First-principles data

DFT-PBEsol run on W diffusion along the coincidence interface of Cu(111) with β-Si3N4(0001), matched at 9:1 surface cells, rotated by 0°, Si3N4 strained by -0.3% and -0.3% (remark: the same calculation in r2SCAN missed its lab check; an idealized interface; may depend on the cell's width) finished: migration energy of the W interstitial or interstitialcy along [-101] = 1.90 eV, migration energy of the W interstitial or interstitialcy along [1-21] = 1.90 eV